DFT results

EAM (force field) predicts that FePt5 in No. 164 has a bulk modulus of 256 GPa.
Measurements on Ga2O3 (β, C2/m) find a bulk modulus of 202 GPa. CHGNet 0.3.0 (machine-learned potential) gives gallium oxide in No. 148 a bulk modulus of 136 GPa.
EAM (force field) gives NiAg3 in Pm-3m a bulk modulus of 118 GPa.
PET-OMat-S (machine-learned potential) predicts that WTaAl10 in P312 has a bulk modulus of 112 GPa.
MACE-MPA-0 (machine-learned potential) predicts that Na2SrSnO4 in No. 187 has a bulk modulus of 62 GPa.
PBE predicts that Hg3S2Se in No. 156 (same cell size and shape as Cd3S2Se) has a bulk modulus of 56 GPa.
MACE-MPA-0 (machine-learned potential) gives Ga2In2AsSb3 in No. 6 a bulk modulus of 45 GPa.
PBE gives BeCdSi2P4 in I-4 a bulk modulus of 83 GPa.
As measured, Sn (I41/amd) has a bulk modulus of 54.2 GPa (isothermal). PBE gives simple cubic tin a bulk modulus of 46 GPa.
PET-MAD-S 1.6 (machine-learned potential) gives Li3Pb in No. 225 a bulk modulus of 27 GPa.
PBE gives ruthenium aluminide in No. 221 (same cell size and shape as CoAl) a bulk modulus of 383 GPa.
PBE predicts that Ni2VSi in No. 25 has a bulk modulus of 198 GPa.
As measured, Au (Fm-3m) has a bulk modulus of 165 GPa. PBE gives body-centered cubic gold a bulk modulus of 134 GPa.
EAM (force field) predicts that Fe6CuNi in No. 123 has a bulk modulus of 158 GPa.
PET-OMat-S (machine-learned potential) predicts that In2GaPSb2 in P3m1 (on the lattice of In2GaAsSb2) has a bulk modulus of 36 GPa.
PET-MAD-S 1.6 (machine-learned potential) predicts that BaGe2P2 in No. 139 has a bulk modulus of 42 GPa.